At the DFT-r2SCAN level, PuB6 (P4/mmm) shows a density of states within about 0.4 eV of the Fermi level of 0.283 states/eV per atom and a largest spin moment on one atom of 5.097 μB.